First-principles data

With RPBE at r²SCAN's lattice, we obtain for Sn on Ga's site next to interstitial O in InGaZnO4 (P2/m) (Ga and Zn ordered in rows, charge -1, Cs symmetry) (remark: further local modes may be missing) an average distance between the defect O atom and 2 neighboring Zn atoms of 1.907 Å.

With r²SCAN+rVV10, we obtain for the reaction pyridine → C5H5N* (in which the surface's Si-Si bond parts) on Si(100)-(2×1), with one H on each dimer atom (1.18 nm² cell) (remark: not checked against measurements) an adsorbed-product state energy with respect to the isolated reactants of -0.10 eV.